Simulation summary

At the RPBE level, a (1 0 1) slab of orthorhombic holmium iridium silicide HoIrSi [Pnma] shows an adsorption energy of N by RPBE of -0.97 eV.